Computed values

gaseous HfEtCl3, name: trichloro(ethyl)hafnium by binary-encounter-Bethe (BEB) theory on G0W0 levels//ωB97X-D3(BJ) (remark: not checked against measurements) -> total cross section for ionization by electron impact at 12 eV 0.244 Å², total cross section for ionization by electron impact at 15 eV 2.68 Å², total cross section for ionization by electron impact at 20 eV 7.76 Å², total cross section for ionization by electron impact at 30 eV 14.4 Å², total cross section for ionization by electron impact at 50 eV 19.4 Å², total cross section for ionization by electron impact at 70 eV 20.3 Å²
gaseous InHCl2, name: dichlorohydridoindium by binary-encounter-Bethe (BEB) theory on G0W0 levels//ωB97X-D3(BJ) (remark: not checked against measurements) -> total cross section for ionization by electron impact at 12 eV 0.125 Å², total cross section for ionization by electron impact at 15 eV 1.77 Å², total cross section for ionization by electron impact at 20 eV 4.54 Å², total cross section for ionization by electron impact at 30 eV 7.98 Å², total cross section for ionization by electron impact at 50 eV 10.8 Å², total cross section for ionization by electron impact at 70 eV 11.3 Å²
gaseous PGMEA, name: 1-methoxy-2-propyl acetate by binary-encounter-Bethe (BEB) theory on G0W0 levels//ωB97X-D3(BJ) (remark: not checked against measurements) -> total cross section for ionization by electron impact at 12 eV 0.308 Å², total cross section for ionization by electron impact at 15 eV 1.73 Å², total cross section for ionization by electron impact at 20 eV 5.85 Å², total cross section for ionization by electron impact at 30 eV 12.6 Å², total cross section for ionization by electron impact at 50 eV 18.7 Å², total cross section for ionization by electron impact at 70 eV 20.5 Å²
gaseous SiCl3(OtBu), name: (tert-butoxy)trichlorosilane by binary-encounter-Bethe (BEB) theory on G0W0 levels//ωB97X-D3(BJ) (remark: not checked against measurements) -> total cross section for ionization by electron impact at 12 eV 0.139 Å², total cross section for ionization by electron impact at 15 eV 2.43 Å², total cross section for ionization by electron impact at 20 eV 8.29 Å², total cross section for ionization by electron impact at 30 eV 16.8 Å², total cross section for ionization by electron impact at 50 eV 23.8 Å², total cross section for ionization by electron impact at 70 eV 25.2 Å²
gaseous Mg(OAc)2, name: bis(acetato)magnesium by binary-encounter-Bethe (BEB) theory on G0W0 levels//ωB97X-D3(BJ) (remark: not checked against measurements) -> total cross section for ionization by electron impact at 12 eV 0.152 Å², total cross section for ionization by electron impact at 15 eV 1.38 Å², total cross section for ionization by electron impact at 20 eV 4.78 Å², total cross section for ionization by electron impact at 30 eV 10.3 Å², total cross section for ionization by electron impact at 50 eV 15.6 Å², total cross section for ionization by electron impact at 70 eV 17.1 Å²
gaseous GeMeCl3, name: trichloro(methyl)germane by binary-encounter-Bethe (BEB) theory on G0W0 levels//ωB97X-D3(BJ) (remark: not checked against measurements) -> total cross section for ionization by electron impact at 12 eV 0.0485 Å², total cross section for ionization by electron impact at 15 eV 1.92 Å², total cross section for ionization by electron impact at 20 eV 5.93 Å², total cross section for ionization by electron impact at 30 eV 11.4 Å², total cross section for ionization by electron impact at 50 eV 15.5 Å², total cross section for ionization by electron impact at 70 eV 16.2 Å²
gaseous SnCl4(PMe3), name: tetrachloro(trimethylphosphine)tin by binary-encounter-Bethe (BEB) theory on G0W0 levels//ωB97X-D3(BJ) (remark: not checked against measurements) -> total cross section for ionization by electron impact at 12 eV 0.880 Å², total cross section for ionization by electron impact at 15 eV 4.73 Å², total cross section for ionization by electron impact at 20 eV 12.1 Å², total cross section for ionization by electron impact at 30 eV 22.2 Å², total cross section for ionization by electron impact at 50 eV 29.6 Å², total cross section for ionization by electron impact at 70 eV 30.6 Å²
gaseous NbCl4(OtBu), name: (tert-butoxo)tetrachloroniobium by binary-encounter-Bethe (BEB) theory on G0W0 levels//ωB97X-D3(BJ) (remark: not checked against measurements) -> total cross section for ionization by electron impact at 12 eV 0.618 Å², total cross section for ionization by electron impact at 15 eV 4.05 Å², total cross section for ionization by electron impact at 20 eV 11.4 Å², total cross section for ionization by electron impact at 30 eV 21.4 Å², total cross section for ionization by electron impact at 50 eV 29.4 Å², total cross section for ionization by electron impact at 70 eV 31.0 Å²